Calculated properties

* vapor-phase conversion of Pt(CH3)2 into PtH(CH3)2(SH) via H2S oxidative addition: transition-state theory with Eckart tunneling on CCSD(T)//ωB97X-D3(BJ) (remark: the same calculation in ωB97M-V missed its lab check on rates; overstated, as the saddle lies below the reactants; may be far slower at low pressure; its basis overbinds saddles with such heavy atoms, so the barrier is probably too low) common logarithm of the high-pressure limiting rate coefficient in cm³ molecule⁻¹ s⁻¹ at 100 °C -9.4, common logarithm of the high-pressure limiting rate coefficient in cm³ molecule⁻¹ s⁻¹ at 200 °C -9.4, common logarithm of the high-pressure limiting rate coefficient in cm³ molecule⁻¹ s⁻¹ at 300 °C -9.7, common logarithm of the high-pressure limiting rate coefficient in cm³ molecule⁻¹ s⁻¹ at 400 °C -10.1
* gas-phase proton-transfer reaction TaFI4 + HF → TaF2I3 + HI: transition-state theory with Eckart tunneling on CCSD(T)//ωB97X-D3(BJ) (remark: the same calculation in ωB97M-V missed its lab check on rates; its basis overbinds saddles with such heavy atoms, so the barrier is probably too low) common logarithm of the high-pressure limiting rate coefficient in cm³ molecule⁻¹ s⁻¹ at 100 °C -14.3, common logarithm of the high-pressure limiting rate coefficient in cm³ molecule⁻¹ s⁻¹ at 200 °C -14.0, common logarithm of the high-pressure limiting rate coefficient in cm³ molecule⁻¹ s⁻¹ at 300 °C -13.8, common logarithm of the high-pressure limiting rate coefficient in cm³ molecule⁻¹ s⁻¹ at 400 °C -13.6
* gas-phase addition MoO2(acac)2 + BH3 → MoH(O)(BH2O)(acac)2, acac: acetylacetonate: transition-state theory with Eckart tunneling on ωB97M-V//ωB97X-D3(BJ) (remark: not checked against measurements; overstated, as the saddle lies below the reactants; may be far slower at low pressure) common logarithm of the high-pressure limiting rate coefficient in cm³ molecule⁻¹ s⁻¹ at 100 °C -9.6, common logarithm of the high-pressure limiting rate coefficient in cm³ molecule⁻¹ s⁻¹ at 200 °C -10.3, common logarithm of the high-pressure limiting rate coefficient in cm³ molecule⁻¹ s⁻¹ at 300 °C -10.8, common logarithm of the high-pressure limiting rate coefficient in cm³ molecule⁻¹ s⁻¹ at 400 °C -11.2
* the gas-phase reaction MoO2Br2 + Si(NH2)4 → MoO2(NH2)Br + SiBr(NH2)3, second reactant: a molecular model of an amino group; surface modeled: silicon nitride: transition-state theory with Eckart tunneling on ωB97M-V//ωB97X-D3(BJ) (ωB97X-V for some structures) (remark: not checked against measurements; the pair has a much lower bound form, so the molecule may stay on the site instead; another of the model's groups binds in the highest saddle, which may lie too low; a lower saddle may exist; overstated, as the saddle lies below the reactants) common logarithm of the high-pressure limiting rate coefficient in cm³ molecule⁻¹ s⁻¹ at 100 °C -15.7, common logarithm of the high-pressure limiting rate coefficient in cm³ molecule⁻¹ s⁻¹ at 200 °C -15.9, common logarithm of the high-pressure limiting rate coefficient in cm³ molecule⁻¹ s⁻¹ at 300 °C -16.0, common logarithm of the high-pressure limiting rate coefficient in cm³ molecule⁻¹ s⁻¹ at 400 °C -16.1
* insertion reaction RhH(CO)4 + SiCl2 → Rh(SiHCl2)(CO)4 in the gas phase: transition-state theory with Eckart tunneling on CCSD(T)//ωB97X-D3(BJ) (remark: the same calculation in ωB97M-V missed its lab check on rates; may be far slower at low pressure; its basis overbinds saddles with such heavy atoms, so the barrier is probably too low) common logarithm of the high-pressure limiting rate coefficient in cm³ molecule⁻¹ s⁻¹ at 100 °C -24.4, common logarithm of the high-pressure limiting rate coefficient in cm³ molecule⁻¹ s⁻¹ at 200 °C -22.4, common logarithm of the high-pressure limiting rate coefficient in cm³ molecule⁻¹ s⁻¹ at 300 °C -21.1, common logarithm of the high-pressure limiting rate coefficient in cm³ molecule⁻¹ s⁻¹ at 400 °C -20.1
* ligand-exchange pathway from MoOF4 + SiCl4 to MoOClF3 + SiCl3F in the gas phase: transition-state theory with Eckart tunneling on PBE0-D3(BJ)//ωB97X-D3(BJ) (remark: not checked against measurements; part of the path wasn't followed, so the barrier may be higher) common logarithm of the high-pressure limiting rate coefficient in cm³ molecule⁻¹ s⁻¹ at 100 °C -25.7, common logarithm of the high-pressure limiting rate coefficient in cm³ molecule⁻¹ s⁻¹ at 200 °C -23.4, common logarithm of the high-pressure limiting rate coefficient in cm³ molecule⁻¹ s⁻¹ at 300 °C -21.9, common logarithm of the high-pressure limiting rate coefficient in cm³ molecule⁻¹ s⁻¹ at 400 °C -20.8
* vapor-phase exchange reaction [Rh(acac)(cod)] + SiH2I2 → [Rh(cod)I] + SiH2IOC(CH3)(CHC(CH3)(O)), acac: acetylacetonate, cod: 1,5-cyclooctadiene: transition-state theory with Eckart tunneling on PW6B95-D3(BJ)//ωB97X-D3(BJ) (remark: not checked against measurements) common logarithm of the high-pressure limiting rate coefficient in cm³ molecule⁻¹ s⁻¹ at 100 °C -22.1, common logarithm of the high-pressure limiting rate coefficient in cm³ molecule⁻¹ s⁻¹ at 200 °C -21.0, common logarithm of the high-pressure limiting rate coefficient in cm³ molecule⁻¹ s⁻¹ at 300 °C -20.3, common logarithm of the high-pressure limiting rate coefficient in cm³ molecule⁻¹ s⁻¹ at 400 °C -19.8
* the gas-phase abstraction Cu(P(CH3)3)(acac) + H → Cu(CH3C(O)CHC(CH2)O)(P(CH3)3) + H2, acac: acetylacetonate: transition-state theory with Eckart tunneling on ωB97M-V//ωB97X-D3(BJ) (remark: not checked against measurements) common logarithm of the high-pressure limiting rate coefficient in cm³ molecule⁻¹ s⁻¹ at 100 °C -14.6, common logarithm of the high-pressure limiting rate coefficient in cm³ molecule⁻¹ s⁻¹ at 200 °C -13.8, common logarithm of the high-pressure limiting rate coefficient in cm³ molecule⁻¹ s⁻¹ at 300 °C -13.3, common logarithm of the high-pressure limiting rate coefficient in cm³ molecule⁻¹ s⁻¹ at 400 °C -12.8
* the gas-phase protolysis Ti(CH3)Cl3 + (CH3)3CNH2 → Ti((CH3)3CNH)(CH3)Cl2 + HCl: transition-state theory with Eckart tunneling on PW6B95-D3(BJ)//ωB97X-D3(BJ) (remark: the same calculation in ωB97M-V missed its lab check on rates) common logarithm of the high-pressure limiting rate coefficient in cm³ molecule⁻¹ s⁻¹ at 100 °C -23.1, common logarithm of the high-pressure limiting rate coefficient in cm³ molecule⁻¹ s⁻¹ at 200 °C -21.5, common logarithm of the high-pressure limiting rate coefficient in cm³ molecule⁻¹ s⁻¹ at 300 °C -20.4, common logarithm of the high-pressure limiting rate coefficient in cm³ molecule⁻¹ s⁻¹ at 400 °C -19.6
* gas-phase silylation Co(EtCp)2 + SiH4 → Co(EtCp)(SiH3) + EtCpH, EtCpH: 1-ethylcyclopentadiene: transition-state theory with Eckart tunneling on PW6B95-D3(BJ)//ωB97X-D3(BJ) (remark: not checked against measurements; part of the path wasn't followed, so the barrier may be higher; needs a change of spin, so may be far slower) log10 of the high-pressure-limit rate constant (cm³ molecule⁻¹ s⁻¹) at 100 °C for the doublet pathway -32.7, log10 of the high-pressure-limit rate constant (cm³ molecule⁻¹ s⁻¹) at 200 °C for the doublet pathway -28.7, log10 of the high-pressure-limit rate constant (cm³ molecule⁻¹ s⁻¹) at 300 °C for the doublet pathway -26.0, log10 of the high-pressure-limit rate constant (cm³ molecule⁻¹ s⁻¹) at 400 °C for the doublet pathway -24.1
* vapor-phase conversion of Mo(C6H6)(CO)2 into MoH(C6H6)(CH3O)(CO)2 via CH3OH oxidative addition: transition-state theory with Eckart tunneling on PBE0-D3(BJ)//ωB97X-D3(BJ) (remark: the same calculation in ωB97M-V missed its lab check on rates; may be far slower at low pressure) common logarithm of the high-pressure limiting rate coefficient in cm³ molecule⁻¹ s⁻¹ at 100 °C -17.1, common logarithm of the high-pressure limiting rate coefficient in cm³ molecule⁻¹ s⁻¹ at 200 °C -16.5, common logarithm of the high-pressure limiting rate coefficient in cm³ molecule⁻¹ s⁻¹ at 300 °C -16.1, common logarithm of the high-pressure limiting rate coefficient in cm³ molecule⁻¹ s⁻¹ at 400 °C -15.8
* the gas-phase protolysis AlH(CH3)2 + PH3 → Al(CH3)2(PH2) + H2: transition-state theory with Eckart tunneling on r2SCAN-D4//ωB97X-D3(BJ) (remark: the same calculation in ωB97M-V missed its lab check on rates) common logarithm of the high-pressure limiting rate coefficient in cm³ molecule⁻¹ s⁻¹ at 100 °C -18.5, common logarithm of the high-pressure limiting rate coefficient in cm³ molecule⁻¹ s⁻¹ at 200 °C -17.5, common logarithm of the high-pressure limiting rate coefficient in cm³ molecule⁻¹ s⁻¹ at 300 °C -16.8, common logarithm of the high-pressure limiting rate coefficient in cm³ molecule⁻¹ s⁻¹ at 400 °C -16.2
* gas-phase proton-transfer reaction SiHI2CH3 + HI → SiHI3 + CH4: transition-state theory with Eckart tunneling on CCSD(T)//ωB97X-D3(BJ) (remark: the same calculation in ωB97M-V missed its lab check on rates; its basis overbinds saddles with such heavy atoms, so the barrier is probably too low) common logarithm of the high-pressure limiting rate coefficient in cm³ molecule⁻¹ s⁻¹ at 100 °C -41.2, common logarithm of the high-pressure limiting rate coefficient in cm³ molecule⁻¹ s⁻¹ at 200 °C -35.3, common logarithm of the high-pressure limiting rate coefficient in cm³ molecule⁻¹ s⁻¹ at 300 °C -31.5, common logarithm of the high-pressure limiting rate coefficient in cm³ molecule⁻¹ s⁻¹ at 400 °C -28.8
* gas-phase reaction of MoOF4 with (CH3)2NNH2 giving MoO(CH3N(CH3)NH)F3 and HF: transition-state theory with Eckart tunneling on PBE0-D3(BJ)//ωB97X-D3(BJ) (remark: the same calculation in ωB97M-V missed its lab check on rates; overstated, as the saddle lies below the reactants) common logarithm of the high-pressure limiting rate coefficient in cm³ molecule⁻¹ s⁻¹ at 100 °C -12.1, common logarithm of the high-pressure limiting rate coefficient in cm³ molecule⁻¹ s⁻¹ at 200 °C -12.8, common logarithm of the high-pressure limiting rate coefficient in cm³ molecule⁻¹ s⁻¹ at 300 °C -13.3, common logarithm of the high-pressure limiting rate coefficient in cm³ molecule⁻¹ s⁻¹ at 400 °C -13.5
* the gas-phase oxidative addition Ir(CH2CHCH2)(CO)2 + CH3OH → IrH(CH2CHCH2)(CH3O)(CO)2: transition-state theory with Eckart tunneling on ωB97M-V//ωB97X-D3(BJ) (remark: this method missed its lab check on rates; may be far slower at low pressure) common logarithm of the high-pressure limiting rate coefficient in cm³ molecule⁻¹ s⁻¹ at 100 °C -33.4, common logarithm of the high-pressure limiting rate coefficient in cm³ molecule⁻¹ s⁻¹ at 200 °C -29.6, common logarithm of the high-pressure limiting rate coefficient in cm³ molecule⁻¹ s⁻¹ at 300 °C -27.0, common logarithm of the high-pressure limiting rate coefficient in cm³ molecule⁻¹ s⁻¹ at 400 °C -25.1
* the gas-phase oxidative addition Ru(tmm)(CO)2 + H2S → RuH(tmm)(SH)(CO)2, tmm: trimethylenemethane: transition-state theory with Eckart tunneling on r2SCAN-D4//ωB97X-D3(BJ) (remark: the same calculation in ωB97M-V missed its lab check on rates; needs a change of spin, so may be far slower; may be far slower at low pressure; a path in another spin may be far faster) log10 of the high-pressure-limit rate constant (cm³ molecule⁻¹ s⁻¹) for the triplet pathway at 100 °C -25.5, log10 of the high-pressure-limit rate constant (cm³ molecule⁻¹ s⁻¹) for the triplet pathway at 200 °C -22.7, log10 of the high-pressure-limit rate constant (cm³ molecule⁻¹ s⁻¹) for the triplet pathway at 300 °C -20.8, log10 of the high-pressure-limit rate constant (cm³ molecule⁻¹ s⁻¹) for the triplet pathway at 400 °C -19.5
* gas-phase ligand exchange SiH2I2 + SiH2I2 → SiHI3 + SiH3I: transition-state theory with Eckart tunneling on PW6B95-D3(BJ)//ωB97X-D3(BJ) (remark: not checked against measurements) common logarithm of the high-pressure limiting rate coefficient in cm³ molecule⁻¹ s⁻¹ at 100 °C -36.3, common logarithm of the high-pressure limiting rate coefficient in cm³ molecule⁻¹ s⁻¹ at 200 °C -31.8, common logarithm of the high-pressure limiting rate coefficient in cm³ molecule⁻¹ s⁻¹ at 300 °C -28.9, common logarithm of the high-pressure limiting rate coefficient in cm³ molecule⁻¹ s⁻¹ at 400 °C -26.8
* gas-phase protolysis Ru(Me-amd)2(CO)2 + H2O2 → Ru(Me-amd)(OOH)(CO)2 + HMe-amd, HMe-amd: N,N'-dimethylacetamidine, Me-amd: N,N'-dimethylacetamidinate: transition-state theory with Eckart tunneling on PBE0-D3(BJ)//ωB97X-D3(BJ) (remark: the same calculation in ωB97M-V missed its lab check on rates) common logarithm of the high-pressure limiting rate coefficient in cm³ molecule⁻¹ s⁻¹ at 100 °C -19.4, common logarithm of the high-pressure limiting rate coefficient in cm³ molecule⁻¹ s⁻¹ at 200 °C -18.5, common logarithm of the high-pressure limiting rate coefficient in cm³ molecule⁻¹ s⁻¹ at 300 °C -17.8, common logarithm of the high-pressure limiting rate coefficient in cm³ molecule⁻¹ s⁻¹ at 400 °C -17.3
* gas-phase protolysis SiH(N(CH3)2)3 + N2H4 → Si(N(CH3)2)3(NHNH2) + H2: transition-state theory with Eckart tunneling on r2SCAN-D4//ωB97X-D3(BJ) (remark: the same calculation in ωB97M-V missed its lab check on rates) common logarithm of the high-pressure limiting rate coefficient in cm³ molecule⁻¹ s⁻¹ at 100 °C -33.6, common logarithm of the high-pressure limiting rate coefficient in cm³ molecule⁻¹ s⁻¹ at 200 °C -29.8, common logarithm of the high-pressure limiting rate coefficient in cm³ molecule⁻¹ s⁻¹ at 300 °C -27.3, common logarithm of the high-pressure limiting rate coefficient in cm³ molecule⁻¹ s⁻¹ at 400 °C -25.4
* Al(CH3)2Cl + CH3 → Al(CH3)2 + CH3Cl (abstraction, gas phase): transition-state theory with Eckart tunneling on ωB97M-V//ωB97X-D3(BJ) common logarithm of the high-pressure limiting rate coefficient in cm³ molecule⁻¹ s⁻¹ at 200 °C -31.1
* gas-phase protolysis Ni(CH2CHCH2)Cp + CH3C(O)OH → Ni(CH2CHCH2)(CH3C(O)O) + CpH: transition-state theory with Eckart tunneling on PW6B95-D3(BJ)//ωB97X-D3(BJ) (remark: the same calculation in ωB97M-V missed its lab check on rates; part of the path wasn't followed, so the barrier may be higher) common logarithm of the high-pressure limiting rate coefficient in cm³ molecule⁻¹ s⁻¹ at 100 °C -24.3, common logarithm of the high-pressure limiting rate coefficient in cm³ molecule⁻¹ s⁻¹ at 200 °C -22.5, common logarithm of the high-pressure limiting rate coefficient in cm³ molecule⁻¹ s⁻¹ at 300 °C -21.2, common logarithm of the high-pressure limiting rate coefficient in cm³ molecule⁻¹ s⁻¹ at 400 °C -20.3
* gas-phase reaction of Ir(cod)Cp with CH3OH giving Ir(CH3O)(cod) and cyclopentadiene, cod: 1,5-cyclooctadiene: transition-state theory with Eckart tunneling on PBE0-D3(BJ)//ωB97X-D3(BJ) (remark: the same calculation in ωB97M-V missed its lab check on rates) common logarithm of the high-pressure limiting rate coefficient in cm³ molecule⁻¹ s⁻¹ at 100 °C -34.6, common logarithm of the high-pressure limiting rate coefficient in cm³ molecule⁻¹ s⁻¹ at 200 °C -29.0, common logarithm of the high-pressure limiting rate coefficient in cm³ molecule⁻¹ s⁻¹ at 300 °C -25.5, common logarithm of the high-pressure limiting rate coefficient in cm³ molecule⁻¹ s⁻¹ at 400 °C -23.3
* gas-phase proton-transfer reaction TaCl5 + CH3CH2OH → Ta(CH3CH2O)Cl4 + HCl: transition-state theory with Eckart tunneling on r2SCAN-D4//ωB97X-D3(BJ) (remark: the same calculation in ωB97M-V missed its lab check on rates; overstated, as the saddle lies below the reactants) common logarithm of the high-pressure limiting rate coefficient in cm³ molecule⁻¹ s⁻¹ at 100 °C -11.8, common logarithm of the high-pressure limiting rate coefficient in cm³ molecule⁻¹ s⁻¹ at 200 °C -12.4, common logarithm of the high-pressure limiting rate coefficient in cm³ molecule⁻¹ s⁻¹ at 300 °C -12.8, common logarithm of the high-pressure limiting rate coefficient in cm³ molecule⁻¹ s⁻¹ at 400 °C -13.0
* gas-phase silylation Ni(tmeda)Cl2 + SiHCl3 → Ni(SiCl3)(tmeda)Cl + HCl, tmeda: tetramethylethylenediamine: transition-state theory with Eckart tunneling on r2SCAN-D4//ωB97X-D3(BJ) (ωB97X-V for some structures) (remark: not checked against measurements) common logarithm of the high-pressure limiting rate coefficient in cm³ molecule⁻¹ s⁻¹ at 100 °C -29.8, common logarithm of the high-pressure limiting rate coefficient in cm³ molecule⁻¹ s⁻¹ at 200 °C -26.8, common logarithm of the high-pressure limiting rate coefficient in cm³ molecule⁻¹ s⁻¹ at 300 °C -24.8, common logarithm of the high-pressure limiting rate coefficient in cm³ molecule⁻¹ s⁻¹ at 400 °C -23.4